tin diselenide (I4/mcm) by optB88-vdW (remark: without LO-TO splitting) -> highest optical phonon frequency at Γ 241 cm-1
ilmenite-type MnNiO₃ by r2SCAN+SOC -> net magnetic moment μ 0.2 μB per atom [experimental value: saturation moment per atom = 0.152 μB (0 K)]
Au2CuAl3 (P-3m1) by EAM (force field) -> volume 17 Å³ per atom
Ir₂PtCuAl₄ (C222) by r2SCAN+SOC -> DOS within ~0.2 eV of E_F 0.306 states/eV per atom
Ga₂AlPN₂ (Imm2) by HSE06 -> calculated minimum direct energy gap 1.064 eV
SrAg₂P₂ (I4/mmm) by SOGGA -> DOS within ~0.2 eV of E_F 0.374 states/eV per atom
SrSbH (R3m) by r2SCAN -> direction-averaged hole mass m_h (harmonic mean) 0.249 m0
Al2Si2O7 (C2/m) by TM (remark: doubtful) -> direction-averaged hole mass m_h (harmonic mean) 2.132 m0
InGa₂Al₂As₅ (I4̄m2), under uniaxial strain of +3% in the [110] direction by PBEsol -> strain-induced change in total energy 4.691 meV per atom, uniaxial normal stress (compression negative) 2.172 GPa
ScIn₃AlN₅ (R3m), under uniaxial strain of +3% in the [11̄00] direction by SevenNet-l3i5 (machine-learned potential) -> lowest zone-center optical phonon frequency (negative if imaginary) 52.56 cm-1
PtRhCu₂ (Cmmm) by PBEsol (remark: without LO-TO splitting) -> highest optical phonon frequency at Γ 263 cm-1
TeS2 (R-3m), +3.6% uniaxial strain along [11-20], other dimensions held by HSE06+D3 -> calculated bandgap 0.5 eV
HfAl₅ (Cmmm) by HSE06 -> DOS within ~0.2 eV of E_F 0.431 states/eV per atom
Zr₄PtZn (Cmmm) by PBEsol -> volume 20 Å³ per atom
MgZr2Rh (P4mm), +1.5% uniaxial strain along [110] by PBEsol -> DOS within ~0.2 eV of E_F 0.492 states/eV per atom, average Fermi velocity 4.033 10⁵ m/s, strain-induced change in total energy 1.698 meV per atom, uniaxial normal stress (compression negative) 1.939 GPa
Sc₃AlPb (Pm3̄m) by PBEsol -> lowest zone-center optical phonon frequency (negative if imaginary) 25.45 cm-1